Computed values

| Crystal | Space group | Case | Method | Remark | log₁₀ solubility of Cl (Cl/host atomic ratio) at 100 °C | log₁₀ solubility of Cl (Cl/host atomic ratio) at 400 °C | log₁₀ solubility of Cl (Cl/host atomic ratio) at 800 °C |
|---|---|---|---|---|---|---|---|
| TiN | Fm-3m | Cl at an interstitial site (Cl_i), Cl takes a site of N and pushes that atom out, under 1 bar of Cl2, if no compound forms | r2SCAN+rVV10 on rescaled r2SCAN geometries | not checked against measurements; the small cell strains the interstitial, raising its energy | -118.0 | -67.2 | -43.6 |
| Cu | Fm-3m | Cl at an interstitial site (Cl_i), under 1 bar of Cl2, if no compound forms | PBEsol on rescaled r2SCAN geometries | not checked against measurements; the small cell strains the interstitial, raising its energy | -60.2 | -35.4 | -23.9 |